Computed values

Task: estimate the SG4 result for tetragonal RhMo₂V₃ (space group P4/mmm, tetragonal).
Answer: computed band gap 0.0 eV